Simulation summary

Cl on Se's site beside Cl on Se's site in the same plane in free-standing monolayer 2H-WSe2 by DFT-HSE06 -> stable charge state at midgap Fermi level 1 e, most positive stable charge state 2 e, lowest accessible stable charge state q -1 e